{"compound": "LiAgO", "space_group": "Cmmm, no. 65", "method": "MACE-MPA-0 (machine-learned potential)", "remark": "doubtful: the cell and its end members may not have kept one structure", "energy of mixing ΔE_mix (reference states: Li2O and Ag2O, both in space group P42/mnm) [meV/atom]": -47.94}